DFT results

NaBiHf2O6 (Imm2), -1% uniaxial strain along [001] / r2SCAN meta-GGA (remark: without LO-TO splitting) / highest-frequency Γ mode without LO–TO splitting: 801 cm-1
indium(III) phosphide, biaxial ε<sub>∥</sub> = -0.75%, (110) plane / PET-MAD-S 1.6 (machine-learned potential) / strain energy per atom: 1.110 meV atom⁻¹ / average in-plane normal stress (+ tensile, − compressive): -0.927 GPa